Simulation summary

[PET-MAD-S 1.6 (machine-learned potential)] CGeSi4 (Imm2), (010) slab, d_slab = 7.2 Å: surface energy γ = 1.3 J m-2
[PBE+D3(BJ)] ScAgP2S6 (P-31c), sheet, 2 layers: effective mass of electrons = 3.66 mₑ
[GGA-PBEsol] In3Ga2AlN6 (Cm): cell parameter a = 12.33 Å, b lattice parameter = 3.332 Å, unit-cell edge length c = 7.966 Å, β (conventional cell) = 105.2 °
[GGA-PBE] Ca2In2O5 (Ima2), Hg substituting for In (4-fold site), 1 in 8 (remark: doubtful: the moment doesn't fit the electron count, so bands are partly filled on this k-mesh): theoretical largest energy gap near the Fermi level = 1.213 eV, theoretical E_LUMO − E_HOMO = 0.000 eV
[GGA-PBEsol] ordered Zn0.5Cd0.5Te (I-42d), neutral V_Zn, 32-atom cell, μ_i = μ_i(pure element) (remark: doubtful): defect formation enthalpy ΔH_f = 2.1 eV
[GGA-PBEsol] In3Al2NAs4 (R3m), (010) slab, d_slab = 6.0 Å: surface energy γ = 0.6 J m-2
[LDA] Li9Al4 (P-1), (100) slab, d_slab = 8.7 Å: work function φ = 3.2 eV
[LDA (VWN)] ordered Hf0.5Zr0.5H2 (C2/m), F_H (6-fold site), x_F = 25% (remark: doubtful: the average over energy may be far from the value at the Fermi level itself, and can even change the other way): mean density of states in a window of roughly ±0.4 eV centred on E_F = 0.239 states/eV per atom
[r²SCAN] AgBiCrMoO8 (I-4): orientationally averaged effective hole mass (harmonic average) = 4.913 mₑ
[PBE0@PBE] La2O3 (P-3m1), N substituting for O (6-fold site), under -1% of biaxial strain in the (0001) plane, 1 in 18 (remark: doubtful): theoretical largest energy gap near the Fermi level = 2.591 eV [expt.: undoped La2O3 (P-3m1): band gap 6.0 eV (indirect, approximate)]
[r²SCAN] AgPtCu (P3m1), Au_Pt, x_Au = 25%: mean density of states in a window of roughly ±0.4 eV centred on E_F = 0.367 states/eV per atom
[GGA-PBEsol] RuCuAl4 (I422), neutral V_Al, supercell size: 24 atoms: average outward displacement of the defect's nearest neighbors = -0.024 Å, maximum change in position of a host atom = 0.196 Å
[r2SCAN+D3(BJ)] Ti3MoSi2C6 (C2), (100) slab, d_slab = 4.8 Å: mean density of states in a window of roughly ±0.2 eV centred on E_F = 0.268 states/eV per atom
[GGA-PBEsol] Fe2Ni3, (001) thin film, thickness ≈ 13 Å, indexed as {110} in the underlying cubic cell, Pt substituted for the outermost Ni: mean density of states in a window of roughly ±0.2 eV centred on E_F = 0.951 states/eV per atom, electron spin polarization in an energy window around E_F = -61.94 %, highest spin magnetic moment among all atomic sites = 2.845 μ_B
[GGA-PBEsol] ordered NiGe0.5Si0.5 (P21): closest atom–atom distance = 2.333 Å
[GGA-PBEsol] molybdenum(IV) telluride (MoTe2), Se_Te in a sheet, 1 out of 24: ionization potential = 5.0 eV